Within r²SCAN, NaNb15N16 [Fmm2] is found to have a net magnetic moment of 0.00 μB per atom. Within r²SCAN, the (141) surface of K3InP2 [Ibam] is found to have a surface energy of 0.33 J/m².